180° domain wall on the (100) plane of Pca2_1 HfO2, with the tetragonal pattern kept and the polar layers shifted by half a cell, strained across the polar axis by -3% along a and 0% along b by r2SCAN+rVV10 => avg. Hf bond length, mid-domain 2.129 Å, d_mean(Hf) at the domain wall 2.167 Å, mean bond length of Hf at the moving wall's transition state 2.137 Å